Computed values

## InAlN2 (P3m1), -1.5% uniaxial strain along [0001]
DFT (LDA) results
computed direct band gap: 0.819 eV
experiment: Al0.5In0.5N (alloy, wurtzite, P63mc): optical gap 2.56 eV (film, sputtered on sapphire, degenerate n-type 10^20-10^21 cm-3, Burstein-Moss shifted)

## tetragonal HgCdSe2 (P-4m2)
PBEsol0 results
computed direct band gap: 0.900 eV